Computed values

Task: estimate the r²SCAN result for the (001) surface of Cu2Co in #139 (16.5 Å thick film).
Answer: electronic DOS in a window of about ±0.2 eV centered on the Fermi energy 0.610 states/eV per atom, spin polarization near EF -53.41 % and highest spin moment of any atom 1.857 Bohr magnetons

Task: estimate the SG4 result for the (100) surface of Zn3PtBa in #107 (8.8 Å thick film) (remark: doubtful: the cells may differ in a second way, such as a distortion that only some of them made, so their differences needn't come from the stated change).
Answer: electronic DOS in a window of about ±0.2 eV centered on the Fermi energy 0.497 states/eV per atom